Relaxed structures from a DFT study of these cases:
- an O vacancy with added NH near the interface of monoclinic HfO2(001) on amorphous SiO2
- an O vacancy near the interface of monoclinic HfO2(001) on amorphous SiO2

They can include metastable forms and reference structures, such as a clean host or a free molecule. Learned potentials proposed many of the starting structures, and made any amorphous part.

A periodic cell (HHf50NO177Si39, charge +2), relaxed in HSE06:
268
Lattice="11.4649 0 0 0.1224 11.5557 0 0 0 26.6217" pbc="T T T"
O 10.495 1.854 0.133
O 0.536 4.096 0.065
O 2.874 8.652 0.081
O 7.944 8.848 0.123
O 3.447 11.337 0.11
O 1.173 6.757 0.209
O 6.156 4.157 0.337
O 2.788 2.31 0.527
O 9.636 5.314 0.54
O 0.591 9.325 0.493
O 7.455 0.282 0.636
Hf 5.694 11.414 0.662
O 5.456 7.035 0.771
Hf 3.546 6.796 0.938
Hf 10.006 9.026 0.974
Hf 0.789 2.247 1.23
Hf 7.761 4.499 1.265
Hf 9.126 0.801 1.419
Hf 4.717 3.198 1.389
Hf 2.399 10.104 1.546
Hf 0.127 5.603 1.581
Hf 6.821 8.011 1.682
O 1.198 0.328 1.81
O 3.617 4.917 1.784
O 8.313 2.699 1.855
O 5.849 9.75 1.909
O 10.637 7.372 2.035
O 5.465 1.468 2.388
O 10.128 10.704 2.434
O 7.742 6.182 2.482
O 0.9 3.793 2.557
O 3.277 8.372 2.575
O 8.616 8.68 2.746
O 10.826 1.756 2.761
O 1.666 6.282 2.84
O 3.837 10.967 2.816
O 6.306 4.032 2.854
O 3.514 2.847 3.236
O 10.31 5.118 3.237
O 8.134 0.559 3.302
O 1.224 9.732 3.268
O 5.879 7.587 3.505
Hf 0.208 -0.001 3.659
Hf 7.137 2.292 3.694
Hf 2.617 4.623 3.689
Hf 9.492 6.972 3.714
Hf 4.831 9.355 3.748
Hf 3.965 1.059 4.036
Hf 1.76 7.944 4.126
Hf 8.666 10.311 4.112
Hf 10.851 3.361 4.157
Hf 6.31 5.7 4.176
O 1.935 0.759 4.464
O 4.316 5.386 4.508
O 6.658 10.029 4.49
O 8.853 3.017 4.561
O 11.223 7.548 4.613
O 5.85 1.313 5.065
O 1.293 3.632 5.122
O 8.204 5.93 5.138
O 10.544 10.546 5.102
O 3.629 8.245 5.175
O 11.143 1.463 5.354
O 6.598 3.771 5.419
O 2.056 6.075 5.433
O 8.953 8.386 5.407
O 4.377 10.71 5.382
O 3.588 2.062 5.92
O 1.358 9.012 5.926
O 8.28 11.332 5.948
O 10.49 4.413 5.968
O 5.948 6.603 6.069
Hf 1.588 1.74 6.28
Hf 6.288 10.961 6.303
Hf 8.48 4.056 6.352
Hf 3.925 6.359 6.369
Hf 10.856 8.632 6.351
Hf 9.911 0.419 6.737
Hf 5.315 2.74 6.727
Hf 0.762 5.078 6.778
Hf 7.691 7.354 6.79
Hf 3.109 9.65 6.75
O 6.713 9.127 7.137
O 2.187 11.467 7.143
O 9.038 2.269 7.244
O 4.36 4.527 7.17
O 11.334 6.878 7.296
O 6.222 1.053 7.697
O 1.628 3.375 7.738
O 10.891 10.271 7.741
O 8.566 5.667 7.788
O 3.99 7.966 7.787
O 0.108 1.284 7.936
O 7.024 3.612 8.015
O 4.788 10.514 7.97
O 2.439 5.932 8.055
O 9.344 8.195 8.073
O 8.819 0.059 8.544
O 1.97 9.265 8.521
O 4.242 2.391 8.574
O 11.116 4.712 8.637
O 6.648 7.028 8.7
Hf 7.904 1.843 8.923
Hf 1.096 11.081 8.881
Hf 3.316 4.202 8.954
Hf 5.66 8.796 8.955
Hf 10.22 6.521 9.066
Hf 4.701 0.567 9.307
Hf 0.146 2.893 9.344
Hf 7.099 5.2 9.416
Hf 9.367 9.814 9.408
Hf 2.499 7.541 9.451
O 2.736 0.085 9.834
O 7.381 9.533 9.766
O 5.098 4.868 9.867
O 0.502 7.148 10.031
O 9.661 2.201 10.113
O 6.559 0.832 10.279
O 2.011 3.128 10.311
O 0.501 1.026 10.406
O 8.962 5.374 10.387
O 4.379 7.721 10.404
O 11.238 10.157 10.425
O 7.364 3.28 10.537
O 2.811 5.569 10.602
O 5.11 10.186 10.569
O 9.692 7.961 10.784
O 4.306 1.542 11.137
O 2.088 8.939 11.129
O 8.932 10.981 11.14
O 11.246 3.863 11.246
Hf 2.296 1.273 11.465
O 6.719 6.129 11.531
Hf 9.205 3.698 11.612
Hf 4.716 5.913 11.591
Hf 7.035 10.471 11.622
Hf 10.479 0.351 11.652
Hf 0.126 8.291 11.699
Hf 6.128 2.216 11.805
Hf 1.548 4.601 12.023
Hf 3.796 9.513 11.966
Hf 8.38 7.065 12.423
O 7.502 8.791 12.43
O 4.987 3.822 12.476
O 1.482 6.901 12.509
O 2.833 11.185 12.741
O 0.667 0.716 12.857
O 7.22 0.741 12.896
O 9.64 1.761 12.931
O 2.525 2.901 12.852
O 4.004 7.758 12.984
O 5.429 10.593 13.044
O 7.584 3.152 13.062
O 9.383 5.034 13.083
O 10.587 10.293 13.107
O 3.307 5.406 13.19
O 10.51 7.183 13.201
Si 2.732 6.877 13.539
Si 3.982 3.098 13.559
O 0.482 4.859 13.635
O 4.726 1.587 13.679
Si 8.205 1.802 13.698
Si 1.45 11.141 13.847
O 1.657 9.461 13.94
Si 10.611 5.672 13.956
Si 5.065 0.051 14.284
O 8.061 6.918 14.384
N 10.988 10.756 14.416
H 10.459 0.128 14.54
O 3.9 3.613 15.035
O 2.332 7.252 15.058
O 4.111 10.802 15.158
O 1.713 0.265 15.275
O 8.232 1.738 15.311
O 6.197 0.304 15.382
Si 1.604 8.65 15.395
O 10.444 5.457 15.546
O 8.953 9.103 15.515
O 11.511 8.492 15.734
Si 8.201 7.657 15.793
Si 10.412 9.671 15.796
Si 2.919 11.03 16.202
Si 6.901 1.451 16.262
O 6.02 2.805 16.388
O 6.755 7.892 16.426
Si 4.62 3.634 16.473
O 2.319 9.552 16.524
O 4.794 5.195 16.796
O 9.026 6.915 16.993
Si 10.266 5.883 17.102
O 10.482 10.49 17.171
O 3.247 0.291 17.479
O 3.566 2.938 17.456
O 0.136 6.63 17.626
O 4.543 7.749 17.639
O 7.183 0.843 17.718
Si 6.048 8.362 17.789
O 6.273 9.955 17.838
Si 4.189 6.185 17.933
O 2.611 5.982 18.081
O 10.03 4.684 18.199
Si 3.093 1.676 18.32
O 1.546 1.818 18.698
Si 7.094 11.077 18.669
Si 1.219 6.353 18.794
Si 10.214 10.604 18.796
O 8.609 10.618 19.055
O 6.618 7.758 19.189
O 10.827 0.389 19.271
O 4.953 5.726 19.273
O 4.096 1.596 19.552
O 10.896 9.376 19.601
Si 10.708 4.368 19.679
O 0.665 5.142 19.704
O 1.419 7.663 19.693
Si 0.413 1.489 19.81
O 6.137 11.352 19.94
O 10.992 2.815 19.983
Si 6.129 6.488 20.067
O 7.377 5.513 20.311
Si 0.772 8.933 20.42
O 1.885 10.117 20.405
Si 4.905 0.744 20.652
O 9.783 4.874 20.903
O 1.201 0.975 21.147
O 5.833 1.753 21.478
Si 8.32 5.039 21.537
O 5.463 6.864 21.501
Si 2.243 11.229 21.542
O 3.848 11.541 21.504
O 5.218 4.226 21.977
O 0.449 8.589 21.976
O 7.737 3.621 22.123
Si 6.239 3.027 22.355
Si 5.033 5.725 22.569
O 8.302 6.203 22.687
O 1.752 10.605 22.977
O 3.542 5.843 23.115
Si 0.741 9.364 23.371
O 6.045 2.479 23.879
O 6.005 5.845 23.855
Si 7.4 6.61 23.985
O 10.802 9.86 23.974
O 7.127 8.172 24.261
O 10.114 0.727 24.364
O 11.232 2.998 24.435
O 1.713 4.674 24.367
O 8.291 10.414 24.512
O 3.525 1.434 24.597
Si 3.221 5.173 24.559
O 1.327 8.418 24.558
O 10.721 5.515 24.774
Si 9.811 10.786 24.821
Si 4.807 2.433 24.891
O 4.144 3.891 24.942
Si 0.338 4.368 25.074
Si 11.087 1.632 25.229
O 8.15 6.03 25.306
Si 7.286 9.412 25.297
O 1.125 1.097 25.707
O 3.446 6.21 25.719
O 5.955 10.197 25.726
Si 9.684 6.218 25.781
Si 2.765 1.107 25.99
O 10.141 7.724 26.03
Si 1.378 8.23 26.162
O 5.212 1.833 26.369
O 9.967 10.781 26.445

A periodic cell (HHf50NO177Si39, charge +2), relaxed in HSE06:
268
Lattice="11.4649 0 0 0.1224 11.5557 0 0 0 26.6217" pbc="T T T"
O 10.503 1.843 0.139
O 0.535 4.084 0.07
O 2.89 8.637 0.096
O 7.957 8.836 0.123
O 3.458 11.329 0.109
O 1.176 6.75 0.209
O 6.194 4.141 0.334
O 2.81 2.303 0.528
O 9.648 5.315 0.527
O 0.609 9.322 0.505
O 7.471 0.276 0.644
Hf 5.711 11.408 0.667
O 5.465 7.027 0.791
Hf 3.555 6.785 0.966
Hf 10.024 9.017 0.979
Hf 0.806 2.239 1.228
Hf 7.793 4.489 1.27
Hf 9.146 0.787 1.425
Hf 4.747 3.187 1.377
Hf 0.147 5.595 1.577
Hf 2.424 10.101 1.551
Hf 6.845 8.001 1.683
O 1.22 0.321 1.81
O 3.654 4.899 1.789
O 8.345 2.691 1.864
O 5.884 9.744 1.917
O 10.661 7.364 2.035
O 5.497 1.466 2.383
O 10.158 10.697 2.447
O 7.771 6.177 2.483
O 0.932 3.79 2.554
O 3.311 8.375 2.589
O 8.643 8.677 2.749
O 10.852 1.752 2.759
O 1.711 6.283 2.818
O 3.875 10.968 2.807
O 6.34 4.029 2.856
O 3.553 2.842 3.236
O 10.335 5.111 3.232
O 8.162 0.55 3.31
O 1.258 9.732 3.277
O 5.917 7.587 3.515
Hf 7.174 2.29 3.695
Hf 2.655 4.618 3.679
Hf 9.525 6.97 3.716
Hf 4.87 9.355 3.749
Hf 0.361 11.554 3.661
Hf 4.003 1.056 4.033
Hf 1.795 7.94 4.127
Hf 8.706 10.306 4.123
Hf 10.885 3.354 4.152
Hf 6.351 5.697 4.176
O 1.972 0.764 4.451
O 4.355 5.388 4.502
O 6.7 10.026 4.499
O 8.889 3.004 4.571
O 11.258 7.551 4.608
O 5.891 1.31 5.07
O 1.328 3.629 5.112
O 8.245 5.928 5.138
O 10.585 10.541 5.119
O 3.672 8.242 5.18
O 11.175 1.457 5.343
O 6.641 3.772 5.418
O 2.094 6.074 5.415
O 8.992 8.387 5.407
O 4.417 10.711 5.376
O 3.632 2.058 5.919
O 1.402 9.003 5.928
O 10.528 4.413 5.954
O 8.324 11.336 5.966
O 5.992 6.605 6.072
Hf 1.627 1.74 6.265
Hf 6.33 10.965 6.303
Hf 8.524 4.055 6.352
Hf 3.969 6.363 6.356
Hf 10.897 8.638 6.353
Hf 5.36 2.74 6.724
Hf 3.156 9.649 6.748
Hf 9.958 0.418 6.753
Hf 0.802 5.08 6.759
Hf 7.734 7.361 6.788
O 6.768 9.136 7.145
O 2.219 11.459 7.115
O 4.413 4.528 7.154
O 9.104 2.279 7.275
O 11.366 6.874 7.275
O 6.288 1.056 7.712
O 1.671 3.38 7.72
O 8.61 5.676 7.778
O 4.054 7.964 7.796
O 10.944 10.271 7.769
O 0.157 1.294 7.901
O 7.076 3.616 8.015
O 2.489 5.93 8.026
O 4.845 10.521 7.963
O 9.393 8.215 8.078
O 2.024 9.265 8.508
O 8.896 0.068 8.594
O 4.304 2.401 8.566
O 11.141 4.71 8.606
O 6.717 7.049 8.71
Hf 7.948 1.844 8.936
Hf 3.378 4.212 8.935
Hf 1.154 11.086 8.864
Hf 10.249 6.521 9.043
Hf 5.737 8.817 8.964
Hf 4.774 0.573 9.306
Hf 0.192 2.904 9.305
Hf 7.15 5.209 9.414
Hf 2.584 7.538 9.424
Hf 9.444 9.812 9.464
O 2.804 0.121 9.768
O 7.454 9.572 9.793
O 5.154 4.886 9.854
O 0.559 7.123 9.979
O 9.703 2.141 10.198
O 6.635 0.836 10.306
O 0.554 1.041 10.324
O 2.042 3.159 10.267
O 9.011 5.376 10.372
O 4.457 7.742 10.415
O 7.421 3.294 10.541
O 11.329 10.172 10.513
O 2.881 5.575 10.582
O 5.173 10.206 10.567
O 9.752 7.966 10.76
O 4.372 1.57 11.112
O 2.167 8.875 11.067
O 11.275 3.868 11.215
O 9.041 10.944 11.259
Hf 2.353 1.328 11.389
O 6.769 6.143 11.525
Hf 10.507 0.527 11.624
Hf 9.233 3.717 11.641
Hf 4.764 5.916 11.594
Hf 0.211 8.244 11.625
Hf 7.095 10.504 11.661
Hf 6.178 2.234 11.823
Hf 3.849 9.482 11.937
Hf 1.568 4.616 11.992
O 1.522 6.835 12.431
Hf 8.402 7.076 12.446
O 5.055 3.883 12.458
O 7.535 8.81 12.453
O 2.752 11.126 12.569
O 0.769 0.938 12.732
O 2.591 2.953 12.791
O 7.265 0.756 12.922
O 9.672 1.862 12.962
O 4.004 7.75 13.005
O 5.416 10.64 13.043
O 7.608 3.166 13.085
O 9.409 5.077 13.081
O 3.338 5.397 13.202
O 10.551 7.216 13.185
O 11.003 10.712 13.419
Si 4.019 3.189 13.533
Si 2.723 6.861 13.527
O 4.781 1.668 13.627
O 0.502 4.859 13.613
Si 1.334 11.114 13.569
Si 8.237 1.817 13.748
O 1.575 9.4 13.757
Si 10.653 5.704 13.946
Si 5.036 0.13 14.258
O 8.009 6.9 14.378
N 10.253 11.01 14.622
H 10.528 0.313 14.993
O 3.91 3.627 15.031
O 2.164 7.242 14.991
O 3.935 11.028 15.037
O 1.387 0.108 15.097
Si 1.458 8.679 15.254
O 6.131 0.318 15.401
O 8.159 1.802 15.36
O 10.482 5.512 15.532
O 11.367 8.654 15.622
O 8.782 9.011 15.71
Si 8.068 7.554 15.841
Si 10.185 9.746 15.857
Si 2.696 11.06 16.044
Si 6.839 1.455 16.3
O 6.597 7.764 16.432
O 2.274 9.528 16.355
O 5.931 2.787 16.485
Si 4.54 3.631 16.511
O 4.705 5.188 16.859
O 8.843 6.715 17.002
Si 10.193 5.843 17.095
O 2.919 0.335 17.339
O 10.338 10.464 17.285
O 3.418 2.944 17.427
O 7.136 0.802 17.735
O 11.443 6.701 17.668
O 4.411 7.764 17.658
Si 5.934 8.336 17.78
O 6.225 9.921 17.802
O 2.473 6 18.031
Si 4.057 6.201 17.954
O 10.029 4.596 18.147
Si 2.918 1.669 18.259
O 1.406 1.859 18.737
Si 7.013 11.038 18.681
Si 1.107 6.385 18.787
Si 10.101 10.591 18.896
O 6.502 7.755 19.19
O 8.498 10.591 19.163
O 4.777 5.771 19.331
O 10.711 0.388 19.36
O 3.977 1.476 19.43
Si 10.646 4.359 19.665
O 0.589 5.157 19.696
O 1.354 7.683 19.692
O 10.803 9.376 19.705
Si 0.306 1.492 19.867
O 6.024 11.304 19.93
O 10.9 2.825 20.066
Si 6.008 6.498 20.078
O 7.247 5.5 20.282
O 1.812 10.131 20.426
Si 0.713 8.934 20.455
Si 4.801 0.734 20.594
O 9.683 4.922 20.828
O 1.123 0.983 21.187
O 5.716 1.812 21.352
O 3.65 0.018 21.513
Si 8.228 5.042 21.483
O 5.412 6.892 21.537
Si 2.175 11.242 21.561
O 5.162 4.253 21.996
O 0.446 8.557 22.014
O 7.672 3.608 22.06
Si 6.17 3.023 22.293
Si 4.999 5.748 22.603
O 8.238 6.195 22.643
O 1.714 10.608 23.001
O 3.515 5.864 23.162
Si 0.732 9.348 23.396
O 6.008 2.418 23.801
O 5.984 5.857 23.881
Si 7.39 6.609 23.972
O 10.789 9.825 24.004
O 7.135 8.173 24.256
O 10.13 0.707 24.368
O 11.209 2.992 24.442
O 1.732 4.61 24.387
O 8.288 10.42 24.527
O 3.518 1.42 24.592
Si 3.226 5.145 24.587
O 1.344 8.412 24.575
O 10.753 5.523 24.77
Si 9.811 10.776 24.835
Si 4.812 2.404 24.865
O 4.178 3.875 24.938
Si 0.34 4.353 25.077
Si 11.09 1.623 25.235
O 8.176 6.029 25.27
Si 7.29 9.404 25.302
O 1.132 1.104 25.717
O 5.959 10.183 25.738
O 3.444 6.164 25.764
Si 9.7 6.22 25.768
Si 2.775 1.1 25.992
O 10.154 7.724 26.032
Si 1.392 8.223 26.175
O 5.234 1.817 26.345
O 9.974 10.776 26.46

A periodic cell (HHf50NO177Si39, charge +1, net moment 1 μB), relaxed in HSE06:
268
Lattice="11.4649 0 0 0.1224 11.5557 0 0 0 26.6217" pbc="T T T"
O 10.496 1.848 0.12
O 0.53 4.091 0.059
O 2.888 8.646 0.106
O 7.946 8.845 0.113
O 3.455 11.335 0.101
O 1.178 6.749 0.215
O 6.168 4.153 0.31
O 2.796 2.309 0.515
O 9.638 5.316 0.523
O 0.6 9.321 0.514
O 7.468 0.271 0.627
Hf 5.703 11.418 0.657
O 5.455 7.025 0.785
Hf 3.545 6.787 0.969
Hf 10.008 9.026 0.976
Hf 0.792 2.244 1.222
Hf 7.765 4.5 1.252
Hf 9.133 0.801 1.415
Hf 4.731 3.196 1.371
Hf 0.131 5.599 1.581
Hf 2.413 10.11 1.558
Hf 6.825 8.012 1.68
O 1.204 0.328 1.793
O 8.316 2.698 1.827
O 3.627 4.902 1.773
O 5.852 9.751 1.894
O 10.637 7.368 2.017
O 5.476 1.465 2.356
O 10.135 10.704 2.417
O 0.913 3.791 2.545
O 7.751 6.183 2.469
O 3.291 8.373 2.587
O 10.83 1.758 2.743
O 8.622 8.684 2.735
O 6.311 4.037 2.828
O 1.69 6.284 2.817
O 3.852 10.971 2.809
O 3.546 2.855 3.231
O 10.33 5.128 3.232
O 8.149 0.568 3.3
O 1.245 9.744 3.274
O 5.901 7.599 3.506
Hf 0.216 0.007 3.655
Hf 7.146 2.303 3.682
Hf 2.632 4.624 3.686
Hf 9.5 6.979 3.712
Hf 4.843 9.361 3.754
Hf 3.974 1.064 4.032
Hf 10.864 3.363 4.15
Hf 1.774 7.943 4.131
Hf 8.672 10.313 4.11
Hf 6.324 5.703 4.17
O 1.941 0.79 4.427
O 8.859 3.051 4.512
O 4.328 5.41 4.482
O 6.664 10.041 4.477
O 11.232 7.566 4.584
O 5.867 1.322 5.044
O 1.309 3.644 5.1
O 8.22 5.941 5.122
O 10.552 10.559 5.073
O 3.649 8.256 5.177
O 11.149 1.471 5.336
O 6.604 3.783 5.384
O 2.071 6.088 5.409
O 8.963 8.395 5.396
O 4.387 10.722 5.376
O 3.601 2.047 5.913
O 1.372 8.993 5.925
O 10.503 4.396 5.959
O 8.289 11.302 5.957
O 5.967 6.602 6.066
Hf 1.597 1.744 6.273
Hf 8.486 4.066 6.331
Hf 10.864 8.643 6.346
Hf 6.292 10.967 6.306
Hf 3.94 6.37 6.363
Hf 9.912 0.43 6.725
Hf 5.327 2.748 6.711
Hf 0.778 5.087 6.765
Hf 7.704 7.368 6.795
Hf 3.114 9.662 6.756
O 8.972 2.239 7.139
O 4.356 4.523 7.12
O 6.726 9.143 7.136
O 2.151 11.453 7.072
O 11.331 6.884 7.255
O 6.216 1.051 7.679
O 1.646 3.378 7.701
O 10.889 10.287 7.689
O 8.585 5.675 7.767
O 4.019 7.966 7.792
O 0.112 1.302 7.919
O 7.03 3.636 7.976
O 2.46 5.934 8.022
O 4.792 10.518 7.975
O 9.364 8.216 8.079
O 2 9.292 8.518
O 8.869 0.101 8.594
O 4.288 2.42 8.561
O 11.162 4.744 8.608
O 6.694 7.067 8.698
Hf 7.902 1.883 8.898
Hf 3.333 4.21 8.93
Hf 1.075 11.103 8.867
Hf 5.69 8.826 8.976
Hf 10.248 6.535 9.063
Hf 4.71 0.583 9.309
Hf 0.125 2.913 9.318
Hf 7.127 5.218 9.399
Hf 2.544 7.551 9.432
Hf 9.396 9.837 9.42
O 2.698 0.231 9.704
O 5.117 4.923 9.786
O 7.402 9.587 9.781
O 9.621 2.483 9.857
O 0.554 7.115 9.972
O 6.604 0.835 10.28
O 2.008 3.146 10.273
O 11.281 10.115 10.301
O 8.983 5.412 10.377
O 4.446 7.742 10.412
O 0.391 1.02 10.456
O 7.334 3.311 10.52
O 2.852 5.572 10.595
O 5.117 10.207 10.602
O 9.734 7.957 10.793
O 4.32 1.563 11.105
O 2.179 8.823 11.101
O 11.253 3.872 11.221
O 9.04 10.856 11.302
Hf 2.285 1.326 11.425
O 6.754 6.122 11.489
Hf 9.213 3.676 11.569
Hf 4.76 5.891 11.572
Hf 0.199 8.243 11.687
Hf 7.059 10.471 11.664
Hf 6.141 2.206 11.802
Hf 10.664 0.115 11.869
Hf 1.539 4.596 11.982
Hf 3.872 9.358 12.013
O 5.066 3.902 12.403
Hf 8.409 7.042 12.396
O 7.455 8.751 12.421
O 2.85 11.103 12.449
O 1.537 6.822 12.532
O 9.66 1.742 12.777
O 2.579 2.933 12.791
O 0.224 10.063 12.811
O 7.234 0.699 12.897
O 0.838 0.824 12.92
O 7.635 3.106 13.031
O 4.103 7.535 12.979
O 9.385 5.028 13.05
O 5.383 10.6 13.126
O 3.31 5.256 13.227
O 10.541 7.156 13.186
Si 4.005 3.281 13.502
Si 1.542 10.886 13.507
O 4.841 1.739 13.586
Si 8.272 1.746 13.648
O 0.479 4.801 13.616
Si 2.776 6.754 13.579
Si 10.624 5.642 13.926
O 2.278 9.323 13.893
Si 5.042 0.206 14.243
O 8.053 6.889 14.363
N 10.21 11.081 14.786
O 3.961 3.609 15.038
O 2.357 7.123 15.098
O 1.399 11.332 15.112
O 3.874 11.391 15.092
H 10.42 0.368 15.26
O 8.23 1.743 15.273
Si 1.812 8.641 15.328
O 6.17 0.307 15.376
O 10.468 5.444 15.523
O 0.213 8.759 15.502
O 9.05 8.885 15.723
Si 8.174 7.519 15.827
Si 10.405 9.708 15.888
Si 2.676 11.058 16.089
Si 6.915 1.438 16.242
O 6.028 2.785 16.449
O 6.719 7.85 16.413
Si 4.622 3.606 16.495
O 2.575 9.479 16.479
O 4.773 5.162 16.866
O 8.844 6.617 17.015
Si 10.209 5.769 17.088
O 2.689 0.365 17.401
O 3.516 2.913 17.426
O 10.573 10.263 17.388
O 11.469 6.643 17.633
O 4.51 7.736 17.623
O 7.224 0.799 17.687
Si 6.017 8.344 17.767
O 6.28 9.935 17.827
Si 4.116 6.188 17.94
O 2.525 6.009 18.03
O 10.069 4.536 18.165
Si 2.932 1.693 18.281
Si 7.103 11.057 18.664
Si 1.135 6.362 18.763
O 1.481 2.042 18.854
Si 10.214 10.57 18.936
O 8.599 10.618 19.123
O 6.562 7.753 19.185
O 10.83 0.398 19.316
O 4.816 5.776 19.332
O 4.035 1.395 19.388
Si 10.678 4.339 19.691
O 0.623 5.139 19.689
O 1.348 7.671 19.661
Si 0.368 1.518 19.906
O 10.832 9.408 19.874
O 6.145 11.333 19.938
Si 6.046 6.506 20.075
O 10.908 2.812 20.15
O 7.278 5.503 20.288
Si 0.776 8.906 20.5
O 1.896 10.084 20.452
Si 4.868 0.718 20.58
O 9.712 4.935 20.84
O 1.185 0.948 21.202
O 5.734 1.838 21.333
Si 8.255 5.05 21.493
O 5.439 6.906 21.529
O 3.847 11.551 21.508
Si 2.248 11.213 21.571
O 5.173 4.269 21.979
O 7.687 3.621 22.071
O 0.555 8.495 22.052
Si 6.179 3.04 22.288
Si 5.008 5.762 22.591
O 8.255 6.205 22.651
O 1.78 10.59 23.014
O 3.522 5.883 23.145
Si 0.783 9.34 23.411
O 5.998 2.43 23.79
O 5.99 5.859 23.871
Si 7.391 6.617 23.973
O 10.826 9.84 23.968
O 7.127 8.178 24.249
O 10.134 0.71 24.346
O 11.222 2.995 24.428
O 1.719 4.649 24.37
O 8.311 10.403 24.497
O 3.507 1.428 24.58
Si 3.219 5.169 24.573
O 1.36 8.408 24.6
O 10.734 5.519 24.763
Si 9.832 10.77 24.81
Si 4.799 2.416 24.853
O 4.16 3.886 24.906
Si 0.336 4.362 25.07
Si 11.09 1.625 25.22
O 8.165 6.035 25.275
Si 7.294 9.415 25.29
O 1.127 1.097 25.7
O 5.966 10.207 25.708
O 3.445 6.182 25.751
Si 9.693 6.225 25.769
Si 2.767 1.103 25.984
O 10.148 7.731 26.017
Si 1.391 8.225 26.197
O 5.222 1.829 26.329
O 9.984 10.772 26.431
